First-principles data

Task: estimate the an optimally tuned hybrid (PBE-based) result for Y3Si6N11 (P4bm, #100).
Answer: short-range HFX fraction αSR (tuned) 26.1 % and spread of the WF selected for tuning 1.38 Å²